Simulation summary

crystal & case & functional & remark & kinetic-energy fraction of the mode carried by the higher-contributing of 2 C atoms 1.69 Å from the defect's C & fractional contribution to the mode kinetic energy from one C neighbor 1.68 Å from the defect's C & proportion of the vibrational mode's kinetic energy localised on the carbon of the defect & mode KE fraction on a C neighbor at 1.69 Å from the defect C (lower value of 2 such neighbors) \\
\hline
4H-SiC & boron at the silicon position adjacent to a carbon antisite on the silicon site, 4H polytype, charge 0, C1 symmetry, local vibrational mode: the 4th highest of 5 found about its light atoms, in a phonon gap & r2SCAN meta-GGA & further local modes may be missing & 0.28 & 0.24 & 0.13 & 0.07 \\